Simulation summary

TiGeO3 (space group R-3) was studied in r2SCAN+U+rVV10, where its ΔE(VB1–VB2) equals 2.11 eV.
NaSnClF2 (space group P21/m) was studied in DFT-r2SCAN, where its ΔE(VB1–VB2) equals 0.35 eV.
Within DFT-r2SCAN, CoSi3P3 (space group P21) is found to have a ΔE(VB1–VB2) of 0.00 eV.
Within DFT-r2SCAN, RbF4 (space group P1) is found to have a ΔE(VB1–VB2) of 0.00 eV.
Rb3Y(AsO4)2 (space group P-3m1) was studied in DFT-r2SCAN, where its ΔE(VB1–VB2) equals 0.00 eV.
Cs6BaF8 (space group Fm-3m) was studied in DFT-r2SCAN, where its ΔE(VB1–VB2) equals 0.00 eV.
Na2BaH4 (space group Cmcm) was studied in r2SCAN+rVV10, where its ΔE(VB1–VB2) equals 0.00 eV.
Within r2SCAN+rVV10, Ag2Te (space group P-3m1) is found to have a ΔE(VB1–VB2) of 0.00 eV.